First-principles data

* corundum (Al2O3), H_i–Si_Al, total spin moment of 1 μB in the +1 charge state and 0 μB in the 0 charge state, with a metastable structure in the 0 charge state: HSE06 + one-dimensional multiphonon theory (remark: one charge is never the lowest (negative U); other routes probably dominate; such values missed their lab check badly, and real capture can be far faster) direct multiphonon capture cross-section at 150 K (hole capture at charge 0) 3.9e-23 cm², direct multiphonon capture cross-section at 450 K (hole capture at charge 0) 2.7e-22 cm², direct multiphonon capture coefficient at 300 K (hole capture at charge 0) 6.4e-16 cm³/s, activation energy of the capture cross-section near 300 K (hole capture at charge 0) 0.06 eV